When YZr$_3$O$_3$N$_3$ [I2$_1$3] is calculated with r²SCAN, the bulk modulus B is 198 GPa.